First-principles data

- K<sub>2</sub>Ba<sub>2</sub>Pt (R-3m): LDA spin-fluctuation repulsion μ<sub>s</sub> 0.20
- ZrCuSn (Pnma): LDA spin-fluctuation repulsion μ<sub>s</sub> 0.08